| Crystal | System | Method | Remark | Result |
|---|---|---|---|---|
| amorphous SiO2 with 4.1 OH per 100 Å² of surface | reaction O-[C5H13O2Si]* + Hf(OtBu)4 → O-Hf(OtBu)3* + [C5H13O2Si]OtBu (Hf(OtBu)4 = tetrakis(tert-butoxo)hafnium) at a full inhibitor layer of trimethoxy(propyl)silane (bound by Si(nPr)(OMe)3 + H* → SiC5H13O2* + CH4O; 2.8 per nm²), less one molecule per cell,, 10 Pa gas pressure, 1.45 nm² cell | transition-state theory on r²SCAN+rVV10 | not checked against measurements; an unconfirmed saddle; crowded by its periodic images; one patch of a glass that a learned potential made; the separated products may be too high; the slab has a lower form; with estimated vibrations | lg(r_net / s⁻¹) per site, competing pathways excluded, T = 150 °C -25.6; lg(r_net / s⁻¹) per site, competing pathways excluded, T = 250 °C -22.5; lg(r_net / s⁻¹) per site, competing pathways excluded, T = 350 °C -20.3 |
| bare (110) face of tungsten | reaction EtOH → C2H5O* + H* (by C-H scission; EtOH = ethanol), 10 Pa gas pressure, 1.13 nm² cell | transition-state theory on optB88-vdW//r²SCAN+rVV10 | r2SCAN+rVV10 missed its lab check on sticking probabilities; assumes that the H is carried off; with estimated vibrations | lg(r_net / s⁻¹) per site, competing pathways excluded, T = 150 °C 4.0; lg(r_net / s⁻¹) per site, competing pathways excluded, T = 250 °C 3.4; lg(r_net / s⁻¹) per site, competing pathways excluded, T = 350 °C 3.0; lg(r_net / s⁻¹) per site, competing pathways excluded, T = 450 °C 2.7 |
| amorphous Al2O3 with 7.2 OH per 100 Å² of surface | reaction O-H* + Mo(PhEt)2 → O-Mo(PhEt)(PhEt·H)* (Mo(PhEt)2 = bis(ethylbenzene)molybdenum) at a full inhibitor layer of (dimethylamino)trimethylsilane (bound by SiMe3(NMe2) + H* → SiC3H9* + C2H7N; 2.7 per nm²), less one molecule per cell,, 10 Pa gas pressure, 1.11 nm² cell | transition-state theory on HSE06-D3(BJ)//r²SCAN+rVV10 | not checked against measurements; crowded by its periodic images; one patch of a glass that a learned potential made; the product can fall back, so it assumes a further step that takes 1 s; the slab has a lower form; with estimated vibrations | lg(r_net / s⁻¹) per site, competing pathways excluded, T = 150 °C -21.6; lg(r_net / s⁻¹) per site, competing pathways excluded, T = 250 °C -20.6; lg(r_net / s⁻¹) per site, competing pathways excluded, T = 350 °C -19.9 |
| a-Si3N4 with an areal density of 4.3 per nm² for NH2 and 4.3 per nm² for NH | reaction [C5H7O2]* + TiCl4 → Cl* + [C5H7O2]TiCl3 at a full inhibitor layer of acetylacetone (enol) (bound by Hacac + NH2* → C5H7O2* + NH3; 3.4 per nm²), less one molecule per cell,, 10 Pa gas pressure, 1.16 nm² cell | transition-state theory on rev-vdW-DF2//r²SCAN+rVV10 | not checked against measurements; its edge-sharing tetrahedra may be unusually reactive; one patch of a glass that a learned potential made; the slab has a lower form; with estimated vibrations | lg(r_net / s⁻¹) per site, competing pathways excluded, T = 150 °C -21.5; lg(r_net / s⁻¹) per site, competing pathways excluded, T = 250 °C -17.7; lg(r_net / s⁻¹) per site, competing pathways excluded, T = 350 °C -15.0 |
| amorphous HfO2 with 6.7 OH per 100 Å² of surface | reaction O-H* + HfI4 → O-HfI3* + HI at a full inhibitor layer of bis(dimethylamino)dimethylsilane (bound by SiMe2(NMe2)2 + H* → SiC4H12N* + C2H7N; 1.7 per nm²), 10 Pa gas pressure, 1.19 nm² cell | transition-state theory on rev-vdW-DF2//r²SCAN+rVV10 | not checked against measurements; an unconfirmed saddle; includes a rearrangement of the surface; one patch of a glass that a learned potential made; other bonds change too; with estimated vibrations | lg(r_net / s⁻¹) per site, competing pathways excluded, T = 150 °C 3.9; lg(r_net / s⁻¹) per site, competing pathways excluded, T = 250 °C 3.3; lg(r_net / s⁻¹) per site, competing pathways excluded, T = 350 °C 2.4 |
| bare (0001) face of ruthenium | reaction Ru(EtCp)(NC4H4) → Ru(EtCp)* + NC4H4* (Ru(EtCp)(NC4H4) = (ethylcyclopentadienyl)(pyrrolyl)ruthenium) at a full inhibitor layer of bis(dimethylamino)dimethylsilane (bound by SiMe2(NMe2)2 → SiC6H17N2* + ½ H2; 1.9 per nm²), 10 Pa gas pressure, 1.57 nm² cell | transition-state theory on r²SCAN+rVV10 | not checked against measurements; from a constrained structure, not a true saddle; the inhibitors move aside, over an unknown barrier; the top may be a constrained point on the way into the layer; with estimated vibrations | lg(r_net / s⁻¹) per site, competing pathways excluded, T = 150 °C -11.9; lg(r_net / s⁻¹) per site, competing pathways excluded, T = 250 °C -9.9; lg(r_net / s⁻¹) per site, competing pathways excluded, T = 350 °C -8.5 |
| clean TiN (100) facet | reaction [CO2]H* + RuO4 → [CO2]ORuO2(OH)* at a full inhibitor layer of HCOOH (bound by HCOOH → CHO2* + ½ H2; 5.6 per nm²), 10 Pa gas pressure, 1.78 nm² cell | transition-state theory on rev-vdW-DF2//r²SCAN+rVV10 | not checked against measurements; its electronic state is in doubt; the adsorbed precursor is ionized, so this holds only at about one per cell; with estimated vibrations | lg(r_net / s⁻¹) per site, competing pathways excluded, T = 150 °C 0.8; lg(r_net / s⁻¹) per site, competing pathways excluded, T = 250 °C 0.5; lg(r_net / s⁻¹) per site, competing pathways excluded, T = 350 °C 0.4 |
| bare Mo(110) | reaction Mo(MeCp)(CO)2(NO) → O* + C8H7MoNO2* (Mo(MeCp)(CO)2(NO) = dicarbonyl(methylcyclopentadienyl)(nitrosyl)molybdenum) at a full inhibitor layer of acetylacetone (enol) (bound by Hacac → C5H7O2* + ½ H2; 3.3 per nm²), 1.54 nm² cell, gas at 10 Pa | transition-state theory on optB88-vdW//r²SCAN+rVV10 | not checked against measurements; a higher saddle may lie on the way; a spectator ligand has slipped on or left its metal; the inhibitors move aside, over an unknown barrier; with estimated vibrations | lg(r_net / s⁻¹) per site, competing pathways excluded, T = 150 °C -23.9; lg(r_net / s⁻¹) per site, competing pathways excluded, T = 250 °C -20.2; lg(r_net / s⁻¹) per site, competing pathways excluded, T = 350 °C -17.7 |